First-principles data

Compound  Symmetry  Functional  Remark  Formation energy referenced to the Cm phases of NbAsI and NbAsBr [meV/atom]
Nb$_3$As$_3$I$_2$Br  Cm  PBE  doubtful: the cell and its end members may not have kept one structure  9.926